DFT results

| compound | space group | method | remark | E_mix (ref. Cs2PbSnBr6 and Cs2PbSnCl6, both P4/mmm) [meV per atom] |
|---|---|---|---|---|
| Cs2PbSnBr5Cl | Amm2, orthorhombic | DFT-PBEsol | doubtful: the cell and its end members may not have kept one structure | 0.595 |